DFT results

crystal, space group, theory, maximum spin moment within an atomic sphere [μ_B]
V2PdN, Pmmn, DFT-r2SCAN, 0.82
orthorhombic Ti₄FeRu, Amm2, DFT-r2SCAN, 1.26
monoclinic K₂Co(HPO₃)₂·2H₂O, C2/m, r2SCAN+U, 2.64
μ-phase Ta₇Fe₆, -, DFT-r2SCAN, 2.29